Calculated properties

## amorphous Ti–Al–O (18.5 at.% Ti, 17.8 at.% Al and 63.7 at.% O)
r2SCAN+rVV10 results
remark: a learned potential made the glass; this method failed its lab check; its conductivities tend to be low
100 K thermal conductivity by the Allen-Feldman (AF) method: 0.544 W m⁻¹ K⁻¹
150 K thermal conductivity by the Allen-Feldman (AF) method: 0.844 W m⁻¹ K⁻¹
200 K thermal conductivity by the Allen-Feldman (AF) method: 1.07 W m⁻¹ K⁻¹
250 K thermal conductivity by the Allen-Feldman (AF) method: 1.24 W m⁻¹ K⁻¹
400 K thermal conductivity by the Allen-Feldman (AF) method: 1.51 W m⁻¹ K⁻¹
500 K thermal conductivity by the Allen-Feldman (AF) method: 1.60 W m⁻¹ K⁻¹

## amorphous Zr54La38Ba8 oxide
r2SCAN+rVV10 results
remark: a learned potential made the glass; this method failed its lab check; its conductivities tend to be low
600 K thermal conductivity by the Allen-Feldman (AF) method: 0.880 W m⁻¹ K⁻¹

## amorphous GeSeS (atomic ratio Ge:Se:S = 48:5:47)
r2SCAN+rVV10 results
remark: a learned potential made the glass; this method failed its lab check; its conductivities tend to be low
600 K thermal conductivity by the Allen-Feldman (AF) method: 0.253 W m⁻¹ K⁻¹

## amorphous Ta–Bi–Al–O (19.6 at.% Ta, 9.3 at.% Bi, 3.2 at.% Al and 67.8 at.% O)
r2SCAN+rVV10 results
remark: a learned potential made the glass; this method failed its lab check; its conductivities tend to be low
600 K thermal conductivity by the Allen-Feldman (AF) method: 0.729 W m⁻¹ K⁻¹

## amorphous La–Ba–Hf–O (31.1 at.% La, 7.4 at.% Ba, 2.5 at.% Hf and 59 at.% O)
r2SCAN+rVV10 results
remark: a learned potential made the glass; this method failed its lab check; its conductivities tend to be low
100 K thermal conductivity by the Allen-Feldman (AF) method: 0.427 W m⁻¹ K⁻¹
150 K thermal conductivity by the Allen-Feldman (AF) method: 0.541 W m⁻¹ K⁻¹
200 K thermal conductivity by the Allen-Feldman (AF) method: 0.610 W m⁻¹ K⁻¹
250 K thermal conductivity by the Allen-Feldman (AF) method: 0.653 W m⁻¹ K⁻¹
400 K thermal conductivity by the Allen-Feldman (AF) method: 0.711 W m⁻¹ K⁻¹
500 K thermal conductivity by the Allen-Feldman (AF) method: 0.727 W m⁻¹ K⁻¹

## amorphous Si–La–Ti–B–O (20.2 at.% Si, 5.6 at.% La, 5.2 at.% Ti, 3.8 at.% B and 65.1 at.% O)
r2SCAN+rVV10 results
remark: a learned potential made the glass; this method failed its lab check; its conductivities tend to be low
100 K thermal conductivity by the Allen-Feldman (AF) method: 0.364 W m⁻¹ K⁻¹
150 K thermal conductivity by the Allen-Feldman (AF) method: 0.487 W m⁻¹ K⁻¹
200 K thermal conductivity by the Allen-Feldman (AF) method: 0.573 W m⁻¹ K⁻¹
250 K thermal conductivity by the Allen-Feldman (AF) method: 0.636 W m⁻¹ K⁻¹
400 K thermal conductivity by the Allen-Feldman (AF) method: 0.750 W m⁻¹ K⁻¹
500 K thermal conductivity by the Allen-Feldman (AF) method: 0.792 W m⁻¹ K⁻¹

## amorphous Ti–Pb–Nb–O (28.8 at.% Ti, 2.7 at.% Pb, 2.4 at.% Nb and 66.2 at.% O)
r2SCAN+rVV10 results
remark: a learned potential made the glass; this method failed its lab check; its conductivities tend to be low
600 K thermal conductivity by the Allen-Feldman (AF) method: 1.29 W m⁻¹ K⁻¹

## amorphous Al–Zr–Hf–O–N (23.6 at.% Al, 10.9 at.% Zr, 7.6 at.% Hf, 29 at.% O and 29 at.% N)
r2SCAN+rVV10 results
remark: a learned potential made the glass; this method failed its lab check; its conductivities tend to be low
100 K thermal conductivity by the Allen-Feldman (AF) method: 0.384 W m⁻¹ K⁻¹
150 K thermal conductivity by the Allen-Feldman (AF) method: 0.577 W m⁻¹ K⁻¹
200 K thermal conductivity by the Allen-Feldman (AF) method: 0.729 W m⁻¹ K⁻¹
250 K thermal conductivity by the Allen-Feldman (AF) method: 0.843 W m⁻¹ K⁻¹
400 K thermal conductivity by the Allen-Feldman (AF) method: 1.04 W m⁻¹ K⁻¹
500 K thermal conductivity by the Allen-Feldman (AF) method: 1.10 W m⁻¹ K⁻¹

## amorphous In66Ga24Sn10 oxide
r2SCAN+rVV10 results
remark: a learned potential made the glass; this method failed its lab check; its conductivities tend to be low
100 K thermal conductivity by the Allen-Feldman (AF) method: 0.454 W m⁻¹ K⁻¹
150 K thermal conductivity by the Allen-Feldman (AF) method: 0.599 W m⁻¹ K⁻¹
200 K thermal conductivity by the Allen-Feldman (AF) method: 0.698 W m⁻¹ K⁻¹
250 K thermal conductivity by the Allen-Feldman (AF) method: 0.766 W m⁻¹ K⁻¹
400 K thermal conductivity by the Allen-Feldman (AF) method: 0.870 W m⁻¹ K⁻¹
500 K thermal conductivity by the Allen-Feldman (AF) method: 0.900 W m⁻¹ K⁻¹

## amorphous Al–Hf–Ti–O (20.6 at.% Al, 14.3 at.% Hf, 1.8 at.% Ti and 63.2 at.% O)
r2SCAN+rVV10 results
remark: a learned potential made the glass; this method failed its lab check; its conductivities tend to be low
100 K thermal conductivity by the Allen-Feldman (AF) method: 0.373 W m⁻¹ K⁻¹
150 K thermal conductivity by the Allen-Feldman (AF) method: 0.566 W m⁻¹ K⁻¹
200 K thermal conductivity by the Allen-Feldman (AF) method: 0.722 W m⁻¹ K⁻¹
250 K thermal conductivity by the Allen-Feldman (AF) method: 0.840 W m⁻¹ K⁻¹
400 K thermal conductivity by the Allen-Feldman (AF) method: 1.04 W m⁻¹ K⁻¹
500 K thermal conductivity by the Allen-Feldman (AF) method: 1.10 W m⁻¹ K⁻¹

## amorphous La76Sc24 oxide
r2SCAN+rVV10 results
remark: a learned potential made the glass; this method failed its lab check; its conductivities tend to be low
600 K thermal conductivity by the Allen-Feldman (AF) method: 0.869 W m⁻¹ K⁻¹

## amorphous Si–O–N (40 at.% Si, 19.8 at.% O and 40.2 at.% N)
r2SCAN+rVV10 results
remark: a learned potential made the glass; this method failed its lab check; its conductivities tend to be low
100 K thermal conductivity by the Allen-Feldman (AF) method: 0.461 W m⁻¹ K⁻¹
150 K thermal conductivity by the Allen-Feldman (AF) method: 0.738 W m⁻¹ K⁻¹
200 K thermal conductivity by the Allen-Feldman (AF) method: 0.953 W m⁻¹ K⁻¹
250 K thermal conductivity by the Allen-Feldman (AF) method: 1.12 W m⁻¹ K⁻¹
400 K thermal conductivity by the Allen-Feldman (AF) method: 1.41 W m⁻¹ K⁻¹
500 K thermal conductivity by the Allen-Feldman (AF) method: 1.51 W m⁻¹ K⁻¹

## amorphous Al–B–O (24 at.% Al, 16 at.% B and 60 at.% O)
r2SCAN+rVV10 results
remark: a learned potential made the glass; this method failed its lab check; its conductivities tend to be low
100 K thermal conductivity by the Allen-Feldman (AF) method: 0.441 W m⁻¹ K⁻¹
150 K thermal conductivity by the Allen-Feldman (AF) method: 0.661 W m⁻¹ K⁻¹
200 K thermal conductivity by the Allen-Feldman (AF) method: 0.827 W m⁻¹ K⁻¹
250 K thermal conductivity by the Allen-Feldman (AF) method: 0.950 W m⁻¹ K⁻¹
400 K thermal conductivity by the Allen-Feldman (AF) method: 1.16 W m⁻¹ K⁻¹
500 K thermal conductivity by the Allen-Feldman (AF) method: 1.24 W m⁻¹ K⁻¹

## amorphous Ge24Se54Te22
r2SCAN+rVV10 results
remark: a learned potential made the glass; this method failed its lab check; its conductivities tend to be low
100 K thermal conductivity by the Allen-Feldman (AF) method: 0.121 W m⁻¹ K⁻¹
150 K thermal conductivity by the Allen-Feldman (AF) method: 0.127 W m⁻¹ K⁻¹
200 K thermal conductivity by the Allen-Feldman (AF) method: 0.130 W m⁻¹ K⁻¹
250 K thermal conductivity by the Allen-Feldman (AF) method: 0.131 W m⁻¹ K⁻¹
400 K thermal conductivity by the Allen-Feldman (AF) method: 0.133 W m⁻¹ K⁻¹
500 K thermal conductivity by the Allen-Feldman (AF) method: 0.134 W m⁻¹ K⁻¹

## amorphous Hf–Al–O–N (21.6 at.% Hf, 16.3 at.% Al, 50.9 at.% O and 11.2 at.% N)
r2SCAN+rVV10 results
remark: a learned potential made the glass; this method failed its lab check; its conductivities tend to be low
100 K thermal conductivity by the Allen-Feldman (AF) method: 0.355 W m⁻¹ K⁻¹
150 K thermal conductivity by the Allen-Feldman (AF) method: 0.513 W m⁻¹ K⁻¹
200 K thermal conductivity by the Allen-Feldman (AF) method: 0.640 W m⁻¹ K⁻¹
250 K thermal conductivity by the Allen-Feldman (AF) method: 0.738 W m⁻¹ K⁻¹
400 K thermal conductivity by the Allen-Feldman (AF) method: 0.905 W m⁻¹ K⁻¹
500 K thermal conductivity by the Allen-Feldman (AF) method: 0.960 W m⁻¹ K⁻¹

## amorphous Ta–Zr–Y–Sc–O (12 at.% Ta, 9.3 at.% Zr, 6.7 at.% Y, 5.3 at.% Sc and 66.7 at.% O)
r2SCAN+rVV10 results
remark: a learned potential made the glass; this method failed its lab check; its conductivities tend to be low
100 K thermal conductivity by the Allen-Feldman (AF) method: 0.434 W m⁻¹ K⁻¹
150 K thermal conductivity by the Allen-Feldman (AF) method: 0.605 W m⁻¹ K⁻¹
200 K thermal conductivity by the Allen-Feldman (AF) method: 0.729 W m⁻¹ K⁻¹
250 K thermal conductivity by the Allen-Feldman (AF) method: 0.817 W m⁻¹ K⁻¹
400 K thermal conductivity by the Allen-Feldman (AF) method: 0.957 W m⁻¹ K⁻¹
500 K thermal conductivity by the Allen-Feldman (AF) method: 1.00 W m⁻¹ K⁻¹

## amorphous AsTeSe (atomic ratio As:Te:Se = 49:30:21)
r2SCAN+rVV10 results
remark: a learned potential made the glass; this method failed its lab check; its conductivities tend to be low
100 K thermal conductivity by the Allen-Feldman (AF) method: 0.121 W m⁻¹ K⁻¹
150 K thermal conductivity by the Allen-Feldman (AF) method: 0.126 W m⁻¹ K⁻¹
200 K thermal conductivity by the Allen-Feldman (AF) method: 0.129 W m⁻¹ K⁻¹
250 K thermal conductivity by the Allen-Feldman (AF) method: 0.130 W m⁻¹ K⁻¹
400 K thermal conductivity by the Allen-Feldman (AF) method: 0.131 W m⁻¹ K⁻¹
500 K thermal conductivity by the Allen-Feldman (AF) method: 0.131 W m⁻¹ K⁻¹

## amorphous Hf–Si–Mg–O (19.5 at.% Hf, 12 at.% Si, 2.7 at.% Mg and 65.8 at.% O)
r2SCAN+rVV10 results
remark: a learned potential made the glass; this method failed its lab check; its conductivities tend to be low
600 K thermal conductivity by the Allen-Feldman (AF) method: 0.780 W m⁻¹ K⁻¹

## amorphous InGeTe3
r2SCAN+rVV10 results
remark: a learned potential made the glass; this method failed its lab check; its conductivities tend to be low
100 K thermal conductivity by the Allen-Feldman (AF) method: 0.133 W m⁻¹ K⁻¹
150 K thermal conductivity by the Allen-Feldman (AF) method: 0.139 W m⁻¹ K⁻¹
200 K thermal conductivity by the Allen-Feldman (AF) method: 0.141 W m⁻¹ K⁻¹
250 K thermal conductivity by the Allen-Feldman (AF) method: 0.142 W m⁻¹ K⁻¹
400 K thermal conductivity by the Allen-Feldman (AF) method: 0.143 W m⁻¹ K⁻¹
500 K thermal conductivity by the Allen-Feldman (AF) method: 0.143 W m⁻¹ K⁻¹

## amorphous Zr60Ti40 oxide
r2SCAN+rVV10 results
remark: a learned potential made the glass; this method failed its lab check; its conductivities tend to be low
100 K thermal conductivity by the Allen-Feldman (AF) method: 0.482 W m⁻¹ K⁻¹
150 K thermal conductivity by the Allen-Feldman (AF) method: 0.704 W m⁻¹ K⁻¹
200 K thermal conductivity by the Allen-Feldman (AF) method: 0.865 W m⁻¹ K⁻¹
250 K thermal conductivity by the Allen-Feldman (AF) method: 0.979 W m⁻¹ K⁻¹
400 K thermal conductivity by the Allen-Feldman (AF) method: 1.16 W m⁻¹ K⁻¹
500 K thermal conductivity by the Allen-Feldman (AF) method: 1.22 W m⁻¹ K⁻¹

## amorphous SiC:H (22 at.% Si, 46 at.% C and 32 at.% H, ρ = 2.333 g/cm³)
r2SCAN+rVV10 results
remark: a learned potential made the glass; this method failed its lab check; its conductivities tend to be low
600 K thermal conductivity by the Allen-Feldman (AF) method: 1.11 W m⁻¹ K⁻¹

## amorphous Si70N30 at 2.320 g/cm³
r2SCAN+rVV10 results
remark: a learned potential made the glass; this method failed its lab check; its conductivities tend to be low
100 K thermal conductivity by the Allen-Feldman (AF) method: 0.403 W m⁻¹ K⁻¹
150 K thermal conductivity by the Allen-Feldman (AF) method: 0.568 W m⁻¹ K⁻¹
200 K thermal conductivity by the Allen-Feldman (AF) method: 0.671 W m⁻¹ K⁻¹
250 K thermal conductivity by the Allen-Feldman (AF) method: 0.736 W m⁻¹ K⁻¹
400 K thermal conductivity by the Allen-Feldman (AF) method: 0.830 W m⁻¹ K⁻¹
500 K thermal conductivity by the Allen-Feldman (AF) method: 0.858 W m⁻¹ K⁻¹

## amorphous Sn39In24Ga21Zn16 oxide
r2SCAN+rVV10 results
remark: a learned potential made the glass; this method failed its lab check; its conductivities tend to be low
600 K thermal conductivity by the Allen-Feldman (AF) method: 0.910 W m⁻¹ K⁻¹

## amorphous Zr–Si–Y–O (15 at.% Zr, 10.1 at.% Si, 9.8 at.% Y and 65 at.% O)
r2SCAN+rVV10 results
remark: a learned potential made the glass; this method failed its lab check; its conductivities tend to be low
100 K thermal conductivity by the Allen-Feldman (AF) method: 0.437 W m⁻¹ K⁻¹
150 K thermal conductivity by the Allen-Feldman (AF) method: 0.602 W m⁻¹ K⁻¹
200 K thermal conductivity by the Allen-Feldman (AF) method: 0.716 W m⁻¹ K⁻¹
250 K thermal conductivity by the Allen-Feldman (AF) method: 0.795 W m⁻¹ K⁻¹
400 K thermal conductivity by the Allen-Feldman (AF) method: 0.921 W m⁻¹ K⁻¹
500 K thermal conductivity by the Allen-Feldman (AF) method: 0.960 W m⁻¹ K⁻¹

## amorphous Al–Mg–Sr–O–N (29.7 at.% Al, 11.2 at.% Mg, 7.8 at.% Sr, 27.2 at.% O and 24.1 at.% N)
r2SCAN+rVV10 results
remark: a learned potential made the glass; this method failed its lab check; its conductivities tend to be low
600 K thermal conductivity by the Allen-Feldman (AF) method: 1.30 W m⁻¹ K⁻¹

## amorphous Si–Ca–O (24 at.% Si, 14.1 at.% Ca and 62 at.% O)
r2SCAN+rVV10 results
remark: a learned potential made the glass; this method failed its lab check; its conductivities tend to be low
100 K thermal conductivity by the Allen-Feldman (AF) method: 0.444 W m⁻¹ K⁻¹
150 K thermal conductivity by the Allen-Feldman (AF) method: 0.600 W m⁻¹ K⁻¹
200 K thermal conductivity by the Allen-Feldman (AF) method: 0.702 W m⁻¹ K⁻¹
250 K thermal conductivity by the Allen-Feldman (AF) method: 0.772 W m⁻¹ K⁻¹
400 K thermal conductivity by the Allen-Feldman (AF) method: 0.894 W m⁻¹ K⁻¹
500 K thermal conductivity by the Allen-Feldman (AF) method: 0.937 W m⁻¹ K⁻¹

## amorphous Hf60Y40 oxide
r2SCAN+rVV10 results
remark: a learned potential made the glass; this method failed its lab check; its conductivities tend to be low
100 K thermal conductivity by the Allen-Feldman (AF) method: 0.439 W m⁻¹ K⁻¹
150 K thermal conductivity by the Allen-Feldman (AF) method: 0.600 W m⁻¹ K⁻¹
200 K thermal conductivity by the Allen-Feldman (AF) method: 0.717 W m⁻¹ K⁻¹
250 K thermal conductivity by the Allen-Feldman (AF) method: 0.799 W m⁻¹ K⁻¹
400 K thermal conductivity by the Allen-Feldman (AF) method: 0.926 W m⁻¹ K⁻¹
500 K thermal conductivity by the Allen-Feldman (AF) method: 0.964 W m⁻¹ K⁻¹

## amorphous Zr–Hf–O (29.7 at.% Zr, 3.7 at.% Hf and 66.7 at.% O)
r2SCAN+rVV10 results
remark: a learned potential made the glass; this method failed its lab check; its conductivities tend to be low
100 K thermal conductivity by the Allen-Feldman (AF) method: 0.492 W m⁻¹ K⁻¹
150 K thermal conductivity by the Allen-Feldman (AF) method: 0.704 W m⁻¹ K⁻¹
200 K thermal conductivity by the Allen-Feldman (AF) method: 0.856 W m⁻¹ K⁻¹
250 K thermal conductivity by the Allen-Feldman (AF) method: 0.961 W m⁻¹ K⁻¹
400 K thermal conductivity by the Allen-Feldman (AF) method: 1.12 W m⁻¹ K⁻¹
500 K thermal conductivity by the Allen-Feldman (AF) method: 1.17 W m⁻¹ K⁻¹

## amorphous Sn77Ge23 oxide
r2SCAN+rVV10 results
remark: a learned potential made the glass; this method failed its lab check; its conductivities tend to be low
100 K thermal conductivity by the Allen-Feldman (AF) method: 0.410 W m⁻¹ K⁻¹
150 K thermal conductivity by the Allen-Feldman (AF) method: 0.546 W m⁻¹ K⁻¹
200 K thermal conductivity by the Allen-Feldman (AF) method: 0.639 W m⁻¹ K⁻¹
250 K thermal conductivity by the Allen-Feldman (AF) method: 0.705 W m⁻¹ K⁻¹
400 K thermal conductivity by the Allen-Feldman (AF) method: 0.810 W m⁻¹ K⁻¹
500 K thermal conductivity by the Allen-Feldman (AF) method: 0.842 W m⁻¹ K⁻¹

## amorphous SiAsSe (atomic ratio Si:As:Se = 45:6:49)
r2SCAN+rVV10 results
remark: a learned potential made the glass; this method failed its lab check; its conductivities tend to be low
600 K thermal conductivity by the Allen-Feldman (AF) method: 0.213 W m⁻¹ K⁻¹

## amorphous Hf–Ta–O (28.4 at.% Hf, 4.2 at.% Ta and 67.4 at.% O)
r2SCAN+rVV10 results
remark: a learned potential made the glass; this method failed its lab check; its conductivities tend to be low
600 K thermal conductivity by the Allen-Feldman (AF) method: 0.980 W m⁻¹ K⁻¹

## amorphous In66Zn16Ga11Sn7 oxide
r2SCAN+rVV10 results
remark: a learned potential made the glass; this method failed its lab check; its conductivities tend to be low
100 K thermal conductivity by the Allen-Feldman (AF) method: 0.452 W m⁻¹ K⁻¹
150 K thermal conductivity by the Allen-Feldman (AF) method: 0.591 W m⁻¹ K⁻¹
200 K thermal conductivity by the Allen-Feldman (AF) method: 0.686 W m⁻¹ K⁻¹
250 K thermal conductivity by the Allen-Feldman (AF) method: 0.751 W m⁻¹ K⁻¹
400 K thermal conductivity by the Allen-Feldman (AF) method: 0.848 W m⁻¹ K⁻¹
500 K thermal conductivity by the Allen-Feldman (AF) method: 0.877 W m⁻¹ K⁻¹